Computed values

At the DFT (r2SCAN) level, K2 Li1 S6 Yb3 in #12 (remark: doubtful) shows an energy of formation of -1.8 eV/atom.